Relaxed structures from a DFT study of Mo(NH3)P(PF3)2 adsorbed on Mo/N-terminated β-Mo2N(001)

They can include metastable forms and reference structures, such as a clean host or a free molecule. Learned potentials proposed many of the starting structures, and made any amorphous part.

A slab (F6H3Mo109N55P3), relaxed in rev-vdW-DF2 with the first 108 atoms held:
176
Lattice="12.7318 0 0 0 12.7318 0 0 0 27.5" pbc="T T F"
Mo 2.132 0 6
Mo 6.376 0 6
Mo 10.62 0 6
Mo 2.132 4.244 6
Mo 6.376 4.244 6
Mo 10.62 4.244 6
Mo 2.132 8.488 6
Mo 6.376 8.488 6
Mo 10.62 8.488 6
N 0.01 0 6.094
N 4.254 0 6.094
N 8.498 0 6.094
N 0.01 4.244 6.094
N 4.254 4.244 6.094
N 8.498 4.244 6.094
N 0.01 8.488 6.094
N 4.254 8.488 6.094
N 8.498 8.488 6.094
Mo 0.01 2.122 6.189
Mo 4.254 2.122 6.189
Mo 8.498 2.122 6.189
Mo 0.01 6.366 6.189
Mo 4.254 6.366 6.189
Mo 8.498 6.366 6.189
Mo 0.01 10.61 6.189
Mo 4.254 10.61 6.189
Mo 8.498 10.61 6.189
Mo 2.132 2.122 7.997
Mo 6.376 2.122 7.997
Mo 10.62 2.122 7.997
Mo 2.132 6.366 7.997
Mo 6.376 6.366 7.997
Mo 10.62 6.366 7.997
Mo 2.132 10.61 7.997
Mo 6.376 10.61 7.997
Mo 10.62 10.61 7.997
N 2.132 0 8.091
N 6.376 0 8.091
N 10.62 0 8.091
N 2.132 4.244 8.091
N 6.376 4.244 8.091
N 10.62 4.244 8.091
N 2.132 8.488 8.091
N 6.376 8.488 8.091
N 10.62 8.488 8.091
Mo 0.01 0 8.185
Mo 4.254 0 8.185
Mo 8.498 0 8.185
Mo 0.01 4.244 8.185
Mo 4.254 4.244 8.185
Mo 8.498 4.244 8.185
Mo 0.01 8.488 8.185
Mo 4.254 8.488 8.185
Mo 8.498 8.488 8.185
Mo 0.01 2.122 9.993
Mo 4.254 2.122 9.993
Mo 8.498 2.122 9.993
Mo 0.01 6.366 9.993
Mo 4.254 6.366 9.993
Mo 8.498 6.366 9.993
Mo 0.01 10.61 9.993
Mo 4.254 10.61 9.993
Mo 8.498 10.61 9.993
N 2.132 2.122 10.088
N 6.376 2.122 10.088
N 10.62 2.122 10.088
N 2.132 6.366 10.088
N 6.376 6.366 10.088
N 10.62 6.366 10.088
N 2.132 10.61 10.088
N 6.376 10.61 10.088
N 10.62 10.61 10.088
Mo 2.132 0 10.182
Mo 6.376 0 10.182
Mo 10.62 0 10.182
Mo 2.132 4.244 10.182
Mo 6.376 4.244 10.182
Mo 10.62 4.244 10.182
Mo 2.132 8.488 10.182
Mo 6.376 8.488 10.182
Mo 10.62 8.488 10.182
Mo 0.01 0 11.99
Mo 4.254 0 11.99
Mo 8.498 0 11.99
Mo 0.01 4.244 11.99
Mo 4.254 4.244 11.99
Mo 8.498 4.244 11.99
Mo 0.01 8.488 11.99
Mo 4.254 8.488 11.99
Mo 8.498 8.488 11.99
N 0.01 2.122 12.084
N 4.254 2.122 12.084
N 8.498 2.122 12.084
N 0.01 6.366 12.084
N 4.254 6.366 12.084
N 8.498 6.366 12.084
N 0.01 10.61 12.084
N 4.254 10.61 12.084
N 8.498 10.61 12.084
Mo 2.132 2.122 12.178
Mo 6.376 2.122 12.178
Mo 10.62 2.122 12.178
Mo 2.132 6.366 12.178
Mo 6.376 6.366 12.178
Mo 10.62 6.366 12.178
Mo 2.132 10.61 12.178
Mo 6.376 10.61 12.178
Mo 10.62 10.61 12.178
N 0.011 4.247 14.042
Mo 2.125 8.489 13.998
N 4.251 12.73 14.048
N 0.005 0.009 14.057
Mo 2.126 0.01 14.139
N 8.496 0.006 14.061
Mo 2.138 4.183 14.066
N 4.255 4.23 14.056
N 8.497 4.255 14.07
N 0.002 8.492 14.05
N 4.243 8.487 14.074
N 8.486 8.489 14.071
Mo 6.38 12.728 14.144
Mo 6.357 4.267 14.176
Mo 10.631 4.26 14.172
Mo 4.304 6.384 14.198
Mo 12.637 6.372 14.235
Mo 6.358 8.457 14.178
Mo 10.63 8.473 14.162
Mo 4.242 10.62 14.25
Mo 10.622 12.725 14.153
Mo 0.029 2.13 14.284
Mo 4.23 2.124 14.254
Mo 8.485 2.132 14.266
Mo 8.517 6.371 14.264
Mo 0.012 10.605 14.264
Mo 8.499 10.619 14.263
Mo 2.166 6.35 15.915
Mo 4.26 0.009 16.037
Mo 2.129 2.121 15.976
Mo 6.361 2.125 15.973
Mo 10.604 2.114 15.97
Mo 10.582 6.369 15.979
Mo 2.169 10.592 15.972
Mo 6.355 10.627 15.969
Mo 10.607 10.613 15.96
Mo 8.494 0.03 16.058
Mo 8.497 4.224 16.066
Mo 12.72 4.301 16.065
Mo 4.272 4.385 16.083
Mo 6.282 6.373 16.055
N 2.135 8.513 16.063
Mo 4.38 8.455 16.106
Mo 8.514 8.522 16.061
Mo 12.685 8.471 16.083
Mo 0.037 12.721 16.056
N 2.106 4.188 16.185
N 2.149 0.003 16.297
N 6.375 0.006 16.315
N 6.403 4.218 16.328
N 10.607 4.248 16.337
N 10.633 12.726 16.313
N 6.47 8.542 16.363
N 10.6 8.489 16.353
P 4.051 6.449 17.585
Mo 2.061 8.094 18.093
F 0.359 4.995 18.334
F 0.569 11.397 18.515
P 0.542 6.592 18.852
F 11.679 6.804 18.865
P 0.704 9.799 18.903
F 11.86 9.644 19.148
H 4.124 8.067 19.953
N 3.13 8.265 20.1
F 0.613 6.113 20.394
H 3.037 9.183 20.544
F 1.039 10.178 20.451
H 2.776 7.571 20.763

A slab (F6H3Mo109N55P3), relaxed in rev-vdW-DF2 with the first 108 atoms held:
176
Lattice="12.7318 0 0 0 12.7318 0 0 0 27.5" pbc="T T F"
Mo 2.132 0 6
Mo 6.376 0 6
Mo 10.62 0 6
Mo 2.132 4.244 6
Mo 6.376 4.244 6
Mo 10.62 4.244 6
Mo 2.132 8.488 6
Mo 6.376 8.488 6
Mo 10.62 8.488 6
N 0.01 0 6.094
N 4.254 0 6.094
N 8.498 0 6.094
N 0.01 4.244 6.094
N 4.254 4.244 6.094
N 8.498 4.244 6.094
N 0.01 8.488 6.094
N 4.254 8.488 6.094
N 8.498 8.488 6.094
Mo 0.01 2.122 6.189
Mo 4.254 2.122 6.189
Mo 8.498 2.122 6.189
Mo 0.01 6.366 6.189
Mo 4.254 6.366 6.189
Mo 8.498 6.366 6.189
Mo 0.01 10.61 6.189
Mo 4.254 10.61 6.189
Mo 8.498 10.61 6.189
Mo 2.132 2.122 7.997
Mo 6.376 2.122 7.997
Mo 10.62 2.122 7.997
Mo 2.132 6.366 7.997
Mo 6.376 6.366 7.997
Mo 10.62 6.366 7.997
Mo 2.132 10.61 7.997
Mo 6.376 10.61 7.997
Mo 10.62 10.61 7.997
N 2.132 0 8.091
N 6.376 0 8.091
N 10.62 0 8.091
N 2.132 4.244 8.091
N 6.376 4.244 8.091
N 10.62 4.244 8.091
N 2.132 8.488 8.091
N 6.376 8.488 8.091
N 10.62 8.488 8.091
Mo 0.01 0 8.185
Mo 4.254 0 8.185
Mo 8.498 0 8.185
Mo 0.01 4.244 8.185
Mo 4.254 4.244 8.185
Mo 8.498 4.244 8.185
Mo 0.01 8.488 8.185
Mo 4.254 8.488 8.185
Mo 8.498 8.488 8.185
Mo 0.01 2.122 9.993
Mo 4.254 2.122 9.993
Mo 8.498 2.122 9.993
Mo 0.01 6.366 9.993
Mo 4.254 6.366 9.993
Mo 8.498 6.366 9.993
Mo 0.01 10.61 9.993
Mo 4.254 10.61 9.993
Mo 8.498 10.61 9.993
N 2.132 2.122 10.088
N 6.376 2.122 10.088
N 10.62 2.122 10.088
N 2.132 6.366 10.088
N 6.376 6.366 10.088
N 10.62 6.366 10.088
N 2.132 10.61 10.088
N 6.376 10.61 10.088
N 10.62 10.61 10.088
Mo 2.132 0 10.182
Mo 6.376 0 10.182
Mo 10.62 0 10.182
Mo 2.132 4.244 10.182
Mo 6.376 4.244 10.182
Mo 10.62 4.244 10.182
Mo 2.132 8.488 10.182
Mo 6.376 8.488 10.182
Mo 10.62 8.488 10.182
Mo 0.01 0 11.99
Mo 4.254 0 11.99
Mo 8.498 0 11.99
Mo 0.01 4.244 11.99
Mo 4.254 4.244 11.99
Mo 8.498 4.244 11.99
Mo 0.01 8.488 11.99
Mo 4.254 8.488 11.99
Mo 8.498 8.488 11.99
N 0.01 2.122 12.084
N 4.254 2.122 12.084
N 8.498 2.122 12.084
N 0.01 6.366 12.084
N 4.254 6.366 12.084
N 8.498 6.366 12.084
N 0.01 10.61 12.084
N 4.254 10.61 12.084
N 8.498 10.61 12.084
Mo 2.132 2.122 12.178
Mo 6.376 2.122 12.178
Mo 10.62 2.122 12.178
Mo 2.132 6.366 12.178
Mo 6.376 6.366 12.178
Mo 10.62 6.366 12.178
Mo 2.132 10.61 12.178
Mo 6.376 10.61 12.178
Mo 10.62 10.61 12.178
Mo 6.369 0.001 13.998
N 8.495 4.242 14.048
N 4.255 8.491 14.042
N 4.246 0.004 14.05
N 8.487 -0.001 14.074
N 12.73 0.001 14.071
Mo 10.624 4.24 14.144
N 0.008 4.25 14.061
N 4.249 4.253 14.057
Mo 6.37 4.254 14.139
Mo 6.382 8.427 14.066
N 0.009 8.498 14.07
N 8.499 8.474 14.056
Mo 8.486 2.132 14.25
Mo 2.134 4.237 14.153
Mo 2.143 8.504 14.173
Mo 10.601 8.511 14.176
Mo 4.15 10.616 14.235
Mo 8.548 10.628 14.198
Mo 2.143 12.717 14.162
Mo 10.602 12.701 14.178
Mo 0.011 2.131 14.263
Mo 4.256 2.117 14.264
Mo 4.273 6.374 14.284
Mo 8.474 6.368 14.254
Mo 12.729 6.376 14.266
Mo 0.029 10.615 14.264
Mo 6.41 10.594 15.915
Mo 2.119 2.125 15.961
Mo 6.412 2.104 15.972
Mo 10.599 2.139 15.969
Mo 8.504 4.252 16.037
Mo 2.116 6.358 15.97
Mo 6.373 6.365 15.976
Mo 10.605 6.369 15.973
Mo 2.094 10.613 15.979
Mo 0.027 0.034 16.061
N 6.379 0.025 16.062
Mo 4.281 4.233 16.056
Mo 0.006 4.274 16.058
Mo 0.009 8.468 16.066
Mo 4.232 8.545 16.065
Mo 8.516 8.629 16.083
Mo 10.526 10.617 16.055
Mo 4.197 12.715 16.083
Mo 8.624 12.7 16.106
N 6.35 8.432 16.185
N 2.145 4.238 16.313
N 6.393 4.247 16.297
N 10.619 4.25 16.315
N 2.119 8.492 16.337
N 10.647 8.462 16.328
N 2.112 0.001 16.353
N 10.714 0.054 16.363
P 8.296 10.693 17.585
Mo 6.306 12.338 18.092
F 4.604 9.239 18.335
F 4.815 2.908 18.517
P 4.948 1.309 18.903
P 4.788 10.835 18.853
F 3.193 11.047 18.866
F 3.372 1.156 19.145
H 8.374 12.327 19.947
N 7.378 12.511 20.098
F 4.859 10.357 20.394
H 7.274 0.693 20.547
F 5.28 1.686 20.452
H 7.034 11.808 20.757

A slab (F6H3Mo109N55P3), relaxed in rev-vdW-DF2 with the first 108 atoms held:
176
Lattice="12.7318 0 0 0 12.7318 0 0 0 27.5" pbc="T T F"
Mo 2.132 0 6
Mo 6.376 0 6
Mo 10.62 0 6
Mo 2.132 4.244 6
Mo 6.376 4.244 6
Mo 10.62 4.244 6
Mo 2.132 8.488 6
Mo 6.376 8.488 6
Mo 10.62 8.488 6
N 0.01 0 6.094
N 4.254 0 6.094
N 8.498 0 6.094
N 0.01 4.244 6.094
N 4.254 4.244 6.094
N 8.498 4.244 6.094
N 0.01 8.488 6.094
N 4.254 8.488 6.094
N 8.498 8.488 6.094
Mo 0.01 2.122 6.189
Mo 4.254 2.122 6.189
Mo 8.498 2.122 6.189
Mo 0.01 6.366 6.189
Mo 4.254 6.366 6.189
Mo 8.498 6.366 6.189
Mo 0.01 10.61 6.189
Mo 4.254 10.61 6.189
Mo 8.498 10.61 6.189
Mo 2.132 2.122 7.997
Mo 6.376 2.122 7.997
Mo 10.62 2.122 7.997
Mo 2.132 6.366 7.997
Mo 6.376 6.366 7.997
Mo 10.62 6.366 7.997
Mo 2.132 10.61 7.997
Mo 6.376 10.61 7.997
Mo 10.62 10.61 7.997
N 2.132 0 8.091
N 6.376 0 8.091
N 10.62 0 8.091
N 2.132 4.244 8.091
N 6.376 4.244 8.091
N 10.62 4.244 8.091
N 2.132 8.488 8.091
N 6.376 8.488 8.091
N 10.62 8.488 8.091
Mo 0.01 0 8.185
Mo 4.254 0 8.185
Mo 8.498 0 8.185
Mo 0.01 4.244 8.185
Mo 4.254 4.244 8.185
Mo 8.498 4.244 8.185
Mo 0.01 8.488 8.185
Mo 4.254 8.488 8.185
Mo 8.498 8.488 8.185
Mo 0.01 2.122 9.993
Mo 4.254 2.122 9.993
Mo 8.498 2.122 9.993
Mo 0.01 6.366 9.993
Mo 4.254 6.366 9.993
Mo 8.498 6.366 9.993
Mo 0.01 10.61 9.993
Mo 4.254 10.61 9.993
Mo 8.498 10.61 9.993
N 2.132 2.122 10.088
N 6.376 2.122 10.088
N 10.62 2.122 10.088
N 2.132 6.366 10.088
N 6.376 6.366 10.088
N 10.62 6.366 10.088
N 2.132 10.61 10.088
N 6.376 10.61 10.088
N 10.62 10.61 10.088
Mo 2.132 0 10.182
Mo 6.376 0 10.182
Mo 10.62 0 10.182
Mo 2.132 4.244 10.182
Mo 6.376 4.244 10.182
Mo 10.62 4.244 10.182
Mo 2.132 8.488 10.182
Mo 6.376 8.488 10.182
Mo 10.62 8.488 10.182
Mo 0.01 0 11.99
Mo 4.254 0 11.99
Mo 8.498 0 11.99
Mo 0.01 4.244 11.99
Mo 4.254 4.244 11.99
Mo 8.498 4.244 11.99
Mo 0.01 8.488 11.99
Mo 4.254 8.488 11.99
Mo 8.498 8.488 11.99
N 0.01 2.122 12.084
N 4.254 2.122 12.084
N 8.498 2.122 12.084
N 0.01 6.366 12.084
N 4.254 6.366 12.084
N 8.498 6.366 12.084
N 0.01 10.61 12.084
N 4.254 10.61 12.084
N 8.498 10.61 12.084
Mo 2.132 2.122 12.178
Mo 6.376 2.122 12.178
Mo 10.62 2.122 12.178
Mo 2.132 6.366 12.178
Mo 6.376 6.366 12.178
Mo 10.62 6.366 12.178
Mo 2.132 10.61 12.178
Mo 6.376 10.61 12.178
Mo 10.62 10.61 12.178
N 8.499 4.247 14.042
Mo 10.613 8.489 13.997
N 0.007 12.73 14.048
N 4.253 0.006 14.061
N 8.493 0.009 14.057
Mo 10.614 0.011 14.139
N 0.011 4.23 14.057
Mo 10.626 4.183 14.066
N 4.253 4.255 14.07
N 4.242 8.489 14.071
N 8.49 8.492 14.05
N 12.73 8.487 14.074
Mo 2.136 12.729 14.144
Mo 2.113 4.268 14.176
Mo 6.387 4.26 14.173
Mo 0.06 6.384 14.198
Mo 8.394 6.372 14.234
Mo 2.114 8.457 14.178
Mo 6.387 8.473 14.162
Mo 12.73 10.62 14.25
Mo 6.378 12.726 14.153
Mo 4.241 2.132 14.266
Mo 8.517 2.13 14.285
Mo 12.718 2.124 14.254
Mo 4.273 6.37 14.264
Mo 4.255 10.619 14.263
Mo 8.5 10.605 14.264
Mo 10.654 6.35 15.915
Mo 0.017 0.009 16.037
Mo 2.117 2.125 15.973
Mo 6.36 2.114 15.97
Mo 10.617 2.121 15.976
Mo 6.338 6.369 15.979
Mo 2.112 10.627 15.969
Mo 6.363 10.613 15.96
Mo 10.657 10.592 15.971
Mo 4.25 0.029 16.058
Mo 4.253 4.224 16.066
Mo 8.476 4.301 16.065
Mo 0.027 4.386 16.083
Mo 2.038 6.373 16.055
Mo 0.136 8.455 16.106
Mo 4.271 8.521 16.061
Mo 8.441 8.471 16.083
N 10.622 8.513 16.062
Mo 8.525 12.72 16.056
N 10.594 4.188 16.186
N 2.132 0.006 16.315
N 10.637 0.003 16.296
N 2.159 4.218 16.328
N 6.363 4.248 16.337
N 6.389 12.726 16.313
N 2.227 8.542 16.363
N 6.356 8.489 16.353
P 12.539 6.45 17.586
Mo 10.549 8.095 18.092
F 8.849 4.996 18.335
F 9.052 11.399 18.511
P 9.031 6.593 18.852
F 7.436 6.804 18.865
P 9.192 9.801 18.901
F 7.617 9.644 19.15
H 12.614 8.083 19.948
N 11.618 8.269 20.098
F 9.102 6.115 20.394
F 9.529 10.183 20.448
H 11.515 9.183 20.547
H 11.274 7.567 20.758

A slab (F6H3Mo109N55P3), relaxed in rev-vdW-DF2 with the first 108 atoms held:
176
Lattice="12.7318 0 0 0 12.7318 0 0 0 27.5" pbc="T T F"
Mo 2.132 0 6
Mo 6.376 0 6
Mo 10.62 0 6
Mo 2.132 4.244 6
Mo 6.376 4.244 6
Mo 10.62 4.244 6
Mo 2.132 8.488 6
Mo 6.376 8.488 6
Mo 10.62 8.488 6
N 0.01 0 6.094
N 4.254 0 6.094
N 8.498 0 6.094
N 0.01 4.244 6.094
N 4.254 4.244 6.094
N 8.498 4.244 6.094
N 0.01 8.488 6.094
N 4.254 8.488 6.094
N 8.498 8.488 6.094
Mo 0.01 2.122 6.189
Mo 4.254 2.122 6.189
Mo 8.498 2.122 6.189
Mo 0.01 6.366 6.189
Mo 4.254 6.366 6.189
Mo 8.498 6.366 6.189
Mo 0.01 10.61 6.189
Mo 4.254 10.61 6.189
Mo 8.498 10.61 6.189
Mo 2.132 2.122 7.997
Mo 6.376 2.122 7.997
Mo 10.62 2.122 7.997
Mo 2.132 6.366 7.997
Mo 6.376 6.366 7.997
Mo 10.62 6.366 7.997
Mo 2.132 10.61 7.997
Mo 6.376 10.61 7.997
Mo 10.62 10.61 7.997
N 2.132 0 8.091
N 6.376 0 8.091
N 10.62 0 8.091
N 2.132 4.244 8.091
N 6.376 4.244 8.091
N 10.62 4.244 8.091
N 2.132 8.488 8.091
N 6.376 8.488 8.091
N 10.62 8.488 8.091
Mo 0.01 0 8.185
Mo 4.254 0 8.185
Mo 8.498 0 8.185
Mo 0.01 4.244 8.185
Mo 4.254 4.244 8.185
Mo 8.498 4.244 8.185
Mo 0.01 8.488 8.185
Mo 4.254 8.488 8.185
Mo 8.498 8.488 8.185
Mo 0.01 2.122 9.993
Mo 4.254 2.122 9.993
Mo 8.498 2.122 9.993
Mo 0.01 6.366 9.993
Mo 4.254 6.366 9.993
Mo 8.498 6.366 9.993
Mo 0.01 10.61 9.993
Mo 4.254 10.61 9.993
Mo 8.498 10.61 9.993
N 2.132 2.122 10.088
N 6.376 2.122 10.088
N 10.62 2.122 10.088
N 2.132 6.366 10.088
N 6.376 6.366 10.088
N 10.62 6.366 10.088
N 2.132 10.61 10.088
N 6.376 10.61 10.088
N 10.62 10.61 10.088
Mo 2.132 0 10.182
Mo 6.376 0 10.182
Mo 10.62 0 10.182
Mo 2.132 4.244 10.182
Mo 6.376 4.244 10.182
Mo 10.62 4.244 10.182
Mo 2.132 8.488 10.182
Mo 6.376 8.488 10.182
Mo 10.62 8.488 10.182
Mo 0.01 0 11.99
Mo 4.254 0 11.99
Mo 8.498 0 11.99
Mo 0.01 4.244 11.99
Mo 4.254 4.244 11.99
Mo 8.498 4.244 11.99
Mo 0.01 8.488 11.99
Mo 4.254 8.488 11.99
Mo 8.498 8.488 11.99
N 0.01 2.122 12.084
N 4.254 2.122 12.084
N 8.498 2.122 12.084
N 0.01 6.366 12.084
N 4.254 6.366 12.084
N 8.498 6.366 12.084
N 0.01 10.61 12.084
N 4.254 10.61 12.084
N 8.498 10.61 12.084
Mo 2.132 2.122 12.178
Mo 6.376 2.122 12.178
Mo 10.62 2.122 12.178
Mo 2.132 6.366 12.178
Mo 6.376 6.366 12.178
Mo 10.62 6.366 12.178
Mo 2.132 10.61 12.178
Mo 6.376 10.61 12.178
Mo 10.62 10.61 12.178
Mo 2.133 4.253 13.986
N 4.25 8.493 14.049
N 0.012 0.004 14.052
N 8.493 0.008 14.062
N 0.004 4.248 14.055
N 4.241 4.248 14.069
N 8.493 4.245 14.067
N 0.005 8.489 14.054
Mo 2.128 8.51 14.127
N 8.496 8.491 14.064
Mo 2.141 12.666 14.117
N 4.25 12.722 14.058
Mo 6.358 0.021 14.163
Mo 10.616 0.011 14.152
Mo 4.306 2.137 14.209
Mo 12.649 2.127 14.239
Mo 6.368 4.224 14.158
Mo 10.635 4.238 14.169
Mo 4.258 6.382 14.242
Mo 6.38 8.481 14.152
Mo 10.62 8.476 14.156
Mo 8.522 2.124 14.257
Mo 0.017 6.356 14.268
Mo 8.498 6.373 14.27
Mo 0.037 10.612 14.269
Mo 4.23 10.611 14.263
Mo 8.478 10.617 14.265
Mo 12.718 0.021 16.047
Mo 2.152 2.098 15.976
Mo 10.602 2.112 15.979
N 2.129 4.24 16.039
Mo 2.125 6.335 15.988
Mo 6.378 6.385 15.965
Mo 10.616 6.365 15.971
Mo 0.034 8.498 16.046
Mo 4.257 8.496 16.038
Mo 2.117 10.595 15.995
Mo 6.364 10.614 15.976
Mo 10.608 10.603 15.962
Mo 4.237 0.142 16.09
Mo 6.269 2.12 16.055
Mo 4.385 4.22 16.089
Mo 12.698 4.2 16.082
Mo 8.528 4.254 16.057
Mo 8.499 8.525 16.061
Mo 8.51 12.718 16.06
N 6.475 4.288 16.326
N 2.148 8.475 16.301
N 6.375 8.49 16.325
N 10.635 8.482 16.317
N 2.09 12.663 16.261
N 6.396 12.702 16.305
N 10.615 12.729 16.332
N 10.61 4.23 16.362
P 4.104 2.228 17.598
Mo 2.359 4.14 18.077
F 11.974 5.854 18.587
P 0.835 5.665 18.911
F 4.068 6.952 19.023
F 5.51 5.075 19.148
F 1.095 7.241 19.067
P 3.938 5.363 19.205
H 0.807 2.565 19.798
H 2.382 2.071 19.927
N 1.773 2.893 19.882
F 0.526 5.433 20.49
H 1.849 3.401 20.767
F 3.865 5.42 20.814
